| compound | symmetry | case | theory | remark | result |
|---|---|---|---|---|---|
| the reaction Al(CH3)3Cl* → Al(CH3)3* + Cl* on Rh(111) | - | - | harmonic transition-state theory on RPBE//rev-vdW-DF2 | a pose with a barely broken bond is lower; an earlier saddle may be higher; the saddle is mainly another motion than the bond's breaking; further bonds break past the saddle | decadic logarithm of the forward rate coefficient in s⁻¹ at 200 °C 8.3; decadic logarithm of the forward rate coefficient in s⁻¹ at 300 °C 9.1; decadic logarithm of the forward rate coefficient in s⁻¹ at 400 °C 9.7 |
| adsorbed TaF₄ species on the N-terminated (101̄1) facet of ε-phase TaN | - | - | RPBE//rev-vdW-DF2 | the same calculation in rev-vdW-DF2 missed its lab check | adsorption energy (negative values indicate binding) -3.12 eV; formation energy E_f with respect to solid tantalum and gaseous HF and H₂ -6.14 eV |
| bare ruthenium(0001) | - | reaction HfCp(NMe2)3 → Hf(C5H5)(NMe2)2* + NMe2* (HfCp(NMe2)3 = (cyclopentadienyl)tris(dimethylamido)hafnium) at a full inhibitor layer of butylphosphonic acid (bound by BuPO3H2 → PC4H10O3* + ½ H2; 5.7 per nm²), less one molecule per cell,, lateral cell area: 1.57 nm² | optB88-vdW//r2SCAN+rVV10 | not checked against measurements; a surface atom is drawn up, over an unknown barrier; from a constrained structure, not a true saddle; its electronic state is in doubt; the reference layer relaxed to a lower form | TS energy relative to separated reactants 6.67 eV; activation barrier from the adsorbed state 7.53 eV; ΔE_TS = E_TS(with inhibitor) − E_TS(without inhibitor), best site on each surface 8.37 eV |
| Hf(NMe2)4 adsorbed on fluorinated rutile TiO2(110), with 5.2 terminal F and 5.2 bridging F per nm² | - | coverage 0.87 per nm², reacted: its Hf on 2 F, rearranged, and in the adsorbate 1 Hf-N and 1 C-H bonds opened and 1 N-H and 1 C-N bonds formed | rev-vdW-DF2//r2SCAN+rVV10 | not checked against measurements; electrons probably enter the slab's conduction band, so it's sensitive to the cell and method; depends on the slab's thickness; the surface is metastable, as it has a lower form; other products may be lower | adsorption energy with surface reaction, referenced to the gas-phase molecule (exothermic negative) -4.24 eV |
| beta-trisilicon tetranitride | - | Si-site Er, charge state -1, free-carrier scattering neglected, directionally averaged | r2SCAN + T-matrix and Boltzmann transport | this method missed its lab check on dopants that give free carriers; the defect's scattering is probably a little low; this method makes the pure crystal's conductivity far too high; a defect's relative effect may be much too large | defect concentration for a 10% reduction in lattice thermal conductivity at 300 K 1.3e+18 per cm³; defect concentration for a 50% reduction in lattice thermal conductivity at 300 K 2.1e+19 per cm³ |
| CuAl2 | I4/mcm | (301) surface, outer planes as cut: Cu/Al/Al/Cu at depths of 0.0/0.4/0.5/0.9 Å, axes: 6.0 × 6.0 × 4.9 Å | r2SCAN+rVV10//rev-vdW-DF2 | not checked against measurements; in this method the crystal is unstable against its neighbouring phases | E_surf (at mid-range chemical potentials) 1.66 J m⁻² |
| non-crystalline HfO₂ on top of a single WSe₂ monolayer | - | added F atom (bonded to 1 Hf at 1.91 Å; 1.3 Å into the amorphous HfO2 from the interface) at an O dangling bond (backed by one Hf) with F in place of the O (charge 0; 1.3 Å into the amorphous HfO2 from the interface) in a stack | r2SCAN ΔSCF on HSE06+D3(BJ) geometries | atoms' shifts narrowly missed their lab check; one small model of the interface | core-level F 1s binding energy (from the valence band maximum of monolayer WSe2, calibrated to one measured line) 683.46 eV |
| bare Si(100) p(2×2) surface with tilted dimers | - | O atom (in CO; bonded to C) of reacted Mo(CO)6 (split into C5MoO5 (on Si) and CO (on Si)), surface concentration Γ = 0.85 nm⁻² | r2SCAN+rVV10 | other products may be lower | length of the O–C bond 1.14 angstrom; height h above the top non-H atom of the adsorbate-free slab 1.9 angstrom |
| gas-phase dissociative electron attachment e⁻ + Ge(tBu)Cl3 → GeCl3⁻ + tBu | - | - | B2GP-PLYP-D3(BJ)//ωB97X-D3(BJ) | not checked against measurements | minimum energy thermochemically required for the reaction at 0 K -0.61 eV |
| the aqueous cleavage of the Si-N bond of Si(NH2)(OH)2-NHSiH3 (a cluster model of silicon nitride) by acid hydrolysis with H3O⁺ | - | 3 further explicit waters, etchant at 1 mol/L, associative path | ωB97M-V/C-PCM//B3LYP-D4 | this method missed its lab check | ΔG‡ of TS4 (Si–N bond scission) measured from the separated reactants at 25 °C -33.5 kJ mol⁻¹; Gibbs energy ΔG of the post-reactive complex relative to the reactants at infinite separation (25 °C) -59.4 kJ mol⁻¹ |
| a single Ru adatom on Cu(100) with Pt in a quarter of its top layer | - | - | transition-state theory on r2SCAN+rVV10 | not checked against measurements; the adatom is metastable, as it's lower once it enters or rearranges the surface; a lower route may have been missed; the added element's arrangement is assumed; the prefactor is assumed, and may be tenfold off | k_ex per path, adatom ↔ surface atom (T = 25 °C) 0.0028 s⁻¹; k_ex per path, adatom ↔ surface atom (T = 100 °C) 3.1 s⁻¹; k_ex per path, adatom ↔ surface atom (T = 250 °C) 9000 s⁻¹; k_ex per path, adatom ↔ surface atom (T = 400 °C) 760000 s⁻¹ |
| Si₄₄N₆₂H₂₆ supercell representing amorphous SiN:H with 20 at% H | - | one He atom, in the transition state at the diffusion bottleneck of one model cell, within a ring of 8 silicon and 8 nitrogen atoms, centred 1.79 Å from the nearest atom of the undistorted glass, with a closest contact of 1.99 Å between He and H | r2SCAN+rVV10 | the glass is a bond-switching model | highest harmonic normal-mode frequency of the gas species with the glass network fixed 550 cm⁻¹; harmonic wavenumber ν̃ of the 2nd highest guest mode in a rigid glass matrix 430 cm⁻¹ |
| product complex of the gas-phase ligand exchange Ti(CH3)2Cp2 + AlH3 → TiH(CH3)Cp2 + AlH2(CH3) | - | S = 0 | ωB97X-D3(BJ) | - | length of the Ti–C bond that is cleaved in the reaction 4.20 angstrom; titanium-carbon bond order from Mayer analysis for the bond that the reaction breaks 0.02; length of the Al–H bond that is cleaved in the reaction 1.74 angstrom; aluminum-hydrogen bond order from Mayer analysis for the bond that the reaction breaks 0.30; Ti-H bond distance (bond that forms during the reaction) 1.71 angstrom; Mayer bond order of the Ti–H bond formed in the reaction 0.61 |
| gas-phase dissociative ionization e⁻ + Mg(OH)(OiPr) → Mg(OH) + OiPr⁺ (rearranged) + 2 e⁻ | - | - | CCSD(T)//ωB97X-D3(BJ) | not checked against measurements | minimum energy thermochemically required for the reaction at 0 K 9.91 eV |
| isolated neutral S–Rb diatomic system | - | state: lowest found, energy reference: free atoms | scalar-relativistic r2SCAN | not checked against measurements | E_int at R = 1.8 Å 3.975 eV; E_int at R = 2 Å 0.544 eV; E_int at R = 2.2 Å -1.278 eV; E_int at R = 2.4 Å -2.181 eV |
| beta-carborundum | - | Si-site Bi, charge state +1, free-carrier scattering neglected | r2SCAN + T-matrix and Boltzmann transport | this method missed its lab check on dopants that give free carriers; the defect's scattering is probably a little low | κ_lat(300 K) at a defect concentration of 1×10¹⁷ cm⁻³ 498 W m-1 K-1; κ_lat(300 K) at a defect concentration of 1×10¹⁸ cm⁻³ 466 W m-1 K-1; lattice heat conductivity for 1 × 10¹⁹ defects per cubic centimeter at 300 K 363 W m-1 K-1; lattice thermal conductivity at 300 K for a defect concentration of 1 × 10²⁰ cm⁻³ 170 W m-1 K-1 |
| CH₂CH* dissociation to C₂H₂* + H* at the (110) surface of tungsten | - | - | RPBE//rev-vdW-DF2 | - | intrinsic activation energy of the surface step, from the adsorbed reactant 0.09 eV |
| CH₃NC(CH₃)NCH₂ adsorbed on Ru/Si-terminated CsCl-type RuSi(110) | - | - | detailed balance with unit sticking on optB88-vdW//rev-vdW-DF2 | the same calculation in rev-vdW-DF2 missed its lab check on binding energies | log10 of the desorption rate constant in s⁻¹ at 200 °C -5.7; log10 of the desorption rate constant in s⁻¹ at 300 °C -1.3; log10 of the desorption rate constant in s⁻¹ at 400 °C 1.7 |
| charge-compensated Al/Ga co-doped polar orthorhombic Hf₀.₅Zr₀.₅O₂ (Pca2_1) with Al on 3.12% and Ga on 3.12% of cation sites and vacancies on 1.56% of O sites | - | fully relaxed, single Hf₁₅Zr₁₅AlGaO₆₃ SQS | PBEsol | not checked against measurements | Hill-averaged bulk modulus 193 GPa; shear modulus G (VRH) 84 GPa |
| monoclinic hafnium dioxide | - | Hf-site Si, charge 0, C1 symmetry, local vibrational mode: the 2nd highest of 2, mainly a stretch of O-Si | r²SCAN | its lab check passed, but had no case like this; may lie within the host's longitudinal optical band | harmonic wavenumber ν̃ 857 cm⁻¹; harmonic wavenumber for ²⁸Si → ³⁰Si isotopic substitution at the Si atom of the defect 850 cm⁻¹; ω_harm (¹⁶O→¹⁸O, one O at 1.66 Å from defect Si) 830 cm⁻¹ |
| one Ga atom on free-standing monolayer graphene with a V2 defect singly H-terminated at all 4 rim sites | - | - | RPBE on r2SCAN+rVV10 geometries | not checked against measurements | E_b for penetration through the sheet, from the landing site 1.80 eV |
| amorphous indium gallium zinc oxide with an atomic ratio of In:Ga:Zn = 5:1:6 | - | O atom (bonded to 2 In, 1 Ga and 1 Zn; 2.86 Å from the defect) at an O vacancy holding two H (charge 0; as two H on metals; the missing O was bonded to 1 In, 1 Ga and 1 Zn; nearest metals Zn at 1.9 Å, Ga at 1.9 Å, In at 2.3 Å, Zn at 3.4 Å and Zn at 3.5 Å) | LAK on r2SCAN geometries | such values missed their lab check; a learned potential made the glass | nuclear quadrupole coupling constant C_Q of ¹⁷O 2.69 MHz |
| gas-phase dissociative electron attachment e⁻ + Sn(NHMe)(NEtMe) → Sn(NHMe)⁻ + NEtMe | - | - | PBE0-D3(BJ)//ωB97X-D3(BJ) | not checked against measurements | minimum energy thermochemically required for the reaction at 0 K 1.88 eV |
| clean (0001) surface of cobalt | - | C atom (in CO; bonded to O, and to 3 Co of the surface) of reacted Mo(CO)6 (split into C5MoO5 (on Co) and CO (on Co)), surface concentration Γ = 1.19 nm⁻² | r2SCAN on r2SCAN+rVV10 geometries | other products may be lower | Bader charge on C in the ground state 0.60 e; final-state Bader charge of C, including the core-hole charge -0.07 e; ground-state spin moment localized on C -0.04 Bohr magnetons; m_spin at the C site (core hole present) -0.13 Bohr magnetons; adsorbate Bader electron gain in the core-hole state (overstates charge transfer) 1.13 |